DFT results

| crystal | system | method | remark | result |
|---|---|---|---|---|
| zinc-blende SiGe | Re_Si, an ordered alloy, charge +1, spin 1, about Td symmetry | DD-PBE0 on HSE06 geometries | - | net spin on all the Ge atoms 0.05 electrons; net spin on all the Re atoms 1.66 electrons; net spin on all the Si atoms 0.30 electrons |
| alpha-quartz GeO2 | Y_Ge, charge +2, spin 3/2, about C1 symmetry | hybrid DFT (HSE06) | a lower, rearranged state exists; a state with opposed spins is lower; the ground state is unsure | net spin on all the Ge atoms -0.03 electrons; net spin on all the O atoms 3.04 electrons; net spin on all the Y atoms -0.01 electrons |